Calculated properties

According to r2SCAN+rVV10, Sb-121 Moessbauer spectrometry of rhombohedral Fr₄ZnSb₂ [R3̄m, rhombohedral] has a δIS (Sb, rel. to InSb) of 0.53 mm/s, an e²qQ for Sb of -4.40 mm/s, an antimony electric field gradient (Vzz) of 10.0 ×10²¹ V/m² and a Sb quadrupolar asymmetry parameter ηQ of 0.00.